Simulation summary

With r²SCAN, we obtain for PrOs2Si2 (space group I4/mmm) a ΔEf of -0.74 eV per atom.

Calculations on FeGe2 (space group P42/mnm) with r²SCAN yield a ΔEf of 0.17 eV per atom.